DFT results

crystal & symmetry & functional & result & lab value \\
\hline
orthorhombic Cs₃As₉P₂ & Pbcn & r²SCAN+rVV10 & density ρ 3.94 g cm⁻³; energy relative to the most stable decomposition products 34 meV per atom; E_coh 2.99 eV per atom & - \\
orthorhombic PtPbO₂ & Pccm & r²SCAN+rVV10 & density ρ 11.84 g cm⁻³; energy relative to the most stable decomposition products 73 meV per atom; E_coh 4.60 eV per atom & - \\
orthorhombic Al₃Ge & Pmma & r2SCAN meta-GGA & density ρ 3.55 g cm⁻³; energy relative to the most stable decomposition products 84 meV per atom; E_coh 3.58 eV per atom; D(EF) 0.34 per eV per atom & - \\
tetragonal Ni₂HfCaSb₂ & I4̄2d & r2SCAN meta-GGA & density ρ 8.06 g cm⁻³; energy relative to the most stable decomposition products -4 meV per atom; E_coh 4.58 eV per atom & - \\
Lu2ZrS5 & Pnma & vdW-DF-cx & density ρ 6.53 g cm⁻³; energy relative to the most stable decomposition products -13 meV per atom & - \\
tetragonal CuBaSbH & P4/nmm & r²SCAN+rVV10 & density ρ 6.12 g cm⁻³; energy relative to the most stable decomposition products 50 meV per atom; E_coh 3.45 eV per atom; D(EF) 0.38 per eV per atom & - \\
monoclinic In₃Se₄ & C2/m & r²SCAN+rVV10 & density ρ 6.23 g cm⁻³; energy relative to the most stable decomposition products 11 meV per atom; E_coh 3.34 eV per atom; D(EF) 0.16 per eV per atom & - \\
cubic ordered In₀.₇₅Ga₀.₂₅Sb & P4̄3m & r²SCAN+rVV10 & density ρ 5.66 g cm⁻³; energy relative to the most stable decomposition products 12 meV per atom; E_coh 2.96 eV per atom & - \\
monoclinic Ac₂HPO₂ & Cm & r²SCAN+D4 & density ρ 7.48 g cm⁻³; energy relative to the most stable decomposition products -19 meV per atom & - \\
orthorhombic SiTe₂ & Fdd2 & r2SCAN meta-GGA & density ρ 4.23 g cm⁻³; energy relative to the most stable decomposition products 15 meV per atom; E_coh 3.16 eV per atom & SiTe2 (phase not stated): density = 4.39 g/cm³ \\
skutterudite CoFe₃LaSb₁₂ & R3̄ & r2SCAN meta-GGA & density ρ 7.99 g cm⁻³; energy relative to the most stable decomposition products 35 meV per atom; E_coh 3.31 eV per atom & - \\
orthorhombic Ti₂SrO₅ & Cmcm & r2SCAN meta-GGA & density ρ 4.48 g cm⁻³; energy relative to the most stable decomposition products 65 meV per atom; E_coh 6.51 eV per atom & - \\